Calculated properties

1. hydroxylated alpha-phase Al2O3 (0001) with 15.3 × 10¹⁴ bridging OH groups per cm², Al atom (in a molecule with no bond to the surface; bonded to 3 C) of intact adsorbed Al2Me6, adsorbed at an areal density of 0.73/nm²: HSE06 ΔSCF on r2SCAN+rVV10 geometries (remark: its lab check passed, but had no case like this; partly dissociated, with a bond stretched by over 18%; its calibration, in a metal, may not carry over) BE(Al 2p3/2) relative to E_vac of the surface prior to adsorption (single-line experimental calibration) 76.79 eV
2. AlN (0001) face with adsorbed fluorine (F/top-layer Al atomic ratio = 0.75), surface Al atom (bonded to 3 N and F; 1.8 Å below the adsorbate-free surface's top heavy atom) beside intact adsorbed WF6, adsorbed at an areal density of 1.00/nm²: HSE06 ΔSCF on r2SCAN+rVV10 geometries (remark: its lab check passed, but had no case like this; the slab has an unscreened polarization field; the slab's own field lowers the top's lines by roughly 0.55 eV against the substrate's; its calibration, in a metal, may not carry over; a bond of the surface opens) BE(Al 2p3/2) relative to E_vac of the surface prior to adsorption (single-line experimental calibration) 80.99 eV